Q: What does r2SCAN meta-GGA give for RaSbO2Cl (Cmcm)?
A: The volume is 22.5 Å^3/atom.

Q: What does r2SCAN meta-GGA give for TiRhZn (P-3m1, no. 164)?
A: The mean atoms-in-molecules (AIM) charge on Ti is 1.46 e, the mean atoms-in-molecules (AIM) charge on Rh is -1.40 e and the mean atoms-in-molecules (AIM) charge on Zn is -0.06 e.

Task: estimate the r2SCAN+rVV10 result for Fr2SnI6 (Fm-3m, no. 225).
Answer: modulus of rigidity 7.3 GPa, Young's modulus of elasticity 18.5 GPa, Poisson coefficient 0.28, density 5.52 g/cm³, bulk modulus under hydrostatic loading 13.7 GPa and universal anisotropy index A^U 0.85

Q: What does r2SCAN meta-GGA give for Sc3AsTe2 (C2/c, no. 15)?
A: The single-crystal elastic constant C44 is 55.5 GPa, the single-crystal elastic constant C55 is 54.8 GPa, the single-crystal elastic constant C66 is 41.7 GPa, the single-crystal elastic constant C15 is -12.1 GPa, the single-crystal elastic constant C25 is 17.5 GPa and the single-crystal elastic constant C35 is 2.4 GPa.